First-principles data

Formula, Space group, System, Method, Theoretical bandgap energy [eV]
(112̄0) CsF₆Re surface, "R3̄, #148", film 8.0 angstroms in thickness, HISS, 3.15
(010) CoScSi₂Ti surface, "C2/m, #12", film 5.8 angstroms in thickness, r2SCAN+rVV10, 0.00
RuV₃Zr₂, "P6₃/mmc, #194", -, DFT (PBEsol), 0.00
GeSe₂Te₃Y₆, "C2/m, #12", -, HSE06 hybrid DFT, 0.00
(100) Ag₈Sn₃ surface, "C2/m, #12", film 9.1 angstroms in thickness, r2SCAN meta-GGA, 0.00
In₃PtY₄, -, "(110) thin film, ~10 Å thick, indexed on the ordered crystal's axes, outermost Y replaced by La", DFT (PBEsol), 0.00
CdSn2Se2S, I4/mmm, -, r2SCAN+rVV10, 0.00
(0001) In₃Ir₂ surface, "P3̄m1, #164", film 22.0 angstroms in thickness, HSE06 hybrid DFT, 0.00